Computed values

Ag₄Cu₅ (space group P3m1, no. 156), point defect Au_Ag (site 3 of 4), dopant: Au, 3.57% by vdW-DF2 => near-Fermi-level density of states (DOS, window half-width ≈ 0.4 eV) 0.303 states/eV per atom
SrAuZn₂Ga (space group I4mm, no. 107), neutral point defect Gaᵢ, 25-atom simulation cell by r²SCAN => near-Fermi-level density of states (DOS, window half-width ≈ 0.4 eV) 0.351 states/eV per atom
Zr₂Hf₄SeS (space group Amm2, no. 38) by r2SCAN+SOC => near-Fermi-level density of states (DOS, window half-width ≈ 0.4 eV) 0.572 states/eV per atom, enthalpy of mixing ΔH_mix from the Cmcm end members ZrHf₂S and ZrHf₂Se 2.934 meV per atom
Hf₄BC₃ (space group Pm-3m, no. 221), point defect N_B, 1 of 4 replaced by PBEsol => near-Fermi-level density of states (DOS, window half-width ≈ 0.4 eV) 0.215 states/eV per atom